Calculated properties

* Ni2SnSb (space group P-6m2, hexagonal), +1.2% isotropic strain within the (0001) plane: r2SCAN meta-GGA resistivity–mean free path product in the basal plane 7.987 10⁻¹⁶ Ω m², ρ0 × λ (∥ c) 17.30 10⁻¹⁶ Ω m², energy difference ΔE with respect to the unstrained lattice 2.939 meV/atom, average in-plane stress (tensile positive) 2.476 GPa
* Ru2IrSi3 (space group P4/mmm, tetragonal): DFT (PBEsol) resistivity–mean free path product in the basal plane 10.48 10⁻¹⁶ Ω m², ρ0 × λ (∥ c) 14.22 10⁻¹⁶ Ω m², Poisson's ratio (Voigt–Reuss–Hill average) 0.393
* metallic silver (Ag), uniaxial strain ε = +0.8% along [111]: WC resistivity–mean free path product in the basal plane 8.557 10⁻¹⁶ Ω m², ρ0 × λ (∥ c) 8.610 10⁻¹⁶ Ω m², energy difference ΔE with respect to the unstrained lattice 0.507 meV/atom, uniaxial stress σ (positive in tension) 1.290 GPa
* TaAl (space group I4_1/amd, tetragonal): r2SCAN meta-GGA resistivity–mean free path product in the basal plane 16.16 10⁻¹⁶ Ω m², ρ0 × λ (∥ c) 6.997 10⁻¹⁶ Ω m²
* Mo2RuAl (space group P4mm, tetragonal), lattice parameters set to Mo2RuCu values: r2SCAN meta-GGA resistivity–mean free path product in the basal plane 10.29 10⁻¹⁶ Ω m², ρ0 × λ (∥ c) 11.35 10⁻¹⁶ Ω m²
* InGaAsSb (space group P4mm), +1.5% biaxial strain in the (001) plane: DFT (PBEsol) resistivity–mean free path product in the basal plane 11.16 10⁻¹⁶ Ω m², ρ0 × λ (∥ c) 49.71 10⁻¹⁶ Ω m², energy difference ΔE with respect to the unstrained lattice 3.030 meV/atom, average in-plane stress (tensile positive) 1.318 GPa
* MgHf2C (space group R-3m, rhombohedral): DFT (PBEsol) resistivity–mean free path product in the basal plane 15.64 10⁻¹⁶ Ω m², ρ0 × λ (∥ c) 31.88 10⁻¹⁶ Ω m², Poisson's ratio (Voigt–Reuss–Hill average) 0.332, vL (polycrystal) 4.061 km/s, polycrystalline shear wave velocity 2.037 km/s, Debye characteristic temperature from elastic data 261.2 K
* silicon monoarsenide (SiAs) (space group I4mm, tetragonal): DFT (PBEsol) resistivity–mean free path product in the basal plane 7.933 10⁻¹⁶ Ω m², ρ0 × λ (∥ c) 55.08 10⁻¹⁶ Ω m²